Computed values

Formula & Case & Functional & Remark & Result \\
\hline
gaseous RuF(CO)2⁻ & singlet, anion of: dicarbonylfluororuthenium & ωB97X-D3(BJ) & - & Hirshfeld charge on the Ru atom 0.08 e; Hirshfeld charge on the F atom -0.44 e; Hirshfeld charge on each carbonyl ligand -0.32 e \\
gaseous RuMeCl & name: chloro(methyl)ruthenium & ωB97X-D3(BJ) & a ground state's spin is unsure & Hirshfeld charge on the Ru atom 0.54 e; Hirshfeld charge on the methyl ligand -0.21 e; Hirshfeld charge on the Cl atom -0.33 e; Hirshfeld spin population on the Ru atom 3.56; Hirshfeld spin population on the methyl ligand 0.21; Hirshfeld spin population on the Cl atom 0.23 \\
gaseous Ru(allyl)Cl(CO)2 & name: (allyl)dicarbonylchlororuthenium & ωB97X-D3(BJ) & - & Hirshfeld charge on the Ru atom 0.35 e; Hirshfeld charge on the allyl ligand 0.03 e; Hirshfeld charge on the Cl atom -0.35 e; least positive Hirshfeld charge on one carbonyl ligand -0.04 e; most positive Hirshfeld charge on one carbonyl ligand 0.01 e \\
gaseous RuF2Cl2 & name: dichlorodifluororuthenium & ωB97X-D3(BJ) & a ground state's spin is unsure & Hirshfeld charge on the Ru atom 0.73 e; Hirshfeld charge on each F atom -0.25 e; Hirshfeld charge on each Cl atom -0.11 e; Hirshfeld spin population on the Ru atom 1.52; Hirshfeld spin population on each F atom 0.18; Hirshfeld spin population on each Cl atom 0.06 \\
gaseous RuCpEt(CO)2 & name: dicarbonyl(cyclopentadienyl)(ethyl)ruthenium & ωB97X-D3(BJ) & - & Hirshfeld charge on the Ru atom 0.33 e; Hirshfeld charge on the cyclopentadienyl ligand -0.02 e; Hirshfeld charge on the ethyl ligand -0.17 e; Hirshfeld charge on each carbonyl ligand -0.07 e \\
gaseous RuOF3⁺ & triplet, cation of: trifluorooxoruthenium & ωB97X-D3(BJ) & - & Hirshfeld charge on the Ru atom 1.26 e; Hirshfeld charge on the O atom -0.03 e; Hirshfeld charge on each F atom -0.08 e; Hirshfeld spin population on the Ru atom 1.21; Hirshfeld spin population on the O atom 0.27; Hirshfeld spin population on each F atom 0.17 \\
gaseous RuClBr3⁺ & doublet, cation of: tribromochlororuthenium & ωB97X-D3(BJ) & - & Hirshfeld charge on the Ru atom 0.53 e; Hirshfeld charge on the Cl atom 0.05 e; Hirshfeld charge on each Br atom 0.14 e; Hirshfeld spin population on the Ru atom 0.59; Hirshfeld spin population on the Cl atom 0.09; Hirshfeld spin population on each Br atom 0.11 \\
gaseous Ru(allyl)2 & name: bis(allyl)ruthenium & ωB97X-D3(BJ) & a ground state's spin is unsure & Hirshfeld charge on the Ru atom 0.36 e; Hirshfeld charge on each allyl ligand -0.18 e \\